Task: estimate the HSE06-D3(BJ)//r2SCAN+rVV10 result for the etch step (*O)3Si(OH) + HF(g) + H2O(g) → (*O)2SiF(OH) + *OH + H2O(g) (HF breaking the Si-O back bond, with H2O as the proton's relay) on (10-10) α-quartz SiO2 bearing 7.6 vicinal OH groups per nm² (in-plane cell area of 1.31 nm²).
Answer: theoretical gap of the thin slab with its surface states (before the step) 7.54 eV, highest occupied level of the slab (before the step, relative to vacuum) -9.41 eV, lowest unoccupied level of the slab (before the step, relative to vacuum) -1.87 eV, theoretical gap of the thin slab with its surface states (at the transition state) 7.01 eV, theoretical gap of the thin slab with its surface states (after the step, with any gaseous product gone) 7.40 eV and highest occupied level of the slab (after the step, with any gaseous product gone, relative to vacuum) -9.27 eV

Q: What does HSE06-D3(BJ)//r2SCAN+rVV10 give for the etch step F(g) → F (on the site's neighbour Si), with the surface's Si-Si parted (the first reaction of F• near the Si-Si back bond of (*Ge)(*Si)(*SiF)SiF; Ge in place of one of the site's Si neighbours) on F-terminated Si(100)-(2×1) (one F per dimer atom) (in-plane cell area of 1.18 nm²) (remark: its k-points omit Γ, so the gap may be too wide)?
A: The theoretical gap of the thin slab with its surface states (before the step) is 1.88 eV, the highest occupied level of the slab (before the step, relative to vacuum) is -7.10 eV, the lowest unoccupied level of the slab (before the step, relative to vacuum) is -5.21 eV and the theoretical gap of the thin slab with its surface states (with the products adsorbed) is 0.94 eV.

Q: What does r2SCAN+rVV10 give for the etch step (*Ge)2GeBr2 + HBr(g) → (*Ge)GeBr3 + *GeH (HBr breaking the Ge-Ge back bond; once the site has reacted with 1 HBr) on H-terminated Ge(100)-(2×1) (one H per dimer atom) (in-plane cell area of 1.28 nm²) (remark: its k-points omit Γ, so the gap may be too wide)?
A: The theoretical gap of the thin slab with its surface states (before the step) is 1.48 eV and the theoretical gap of the thin slab with its surface states (after the step, with any gaseous product gone) is 1.34 eV.